DFT results

We ran r2SCAN+U on VSnInNa3O6 in #5 and found that its V/N is 11.9 Å3/atom.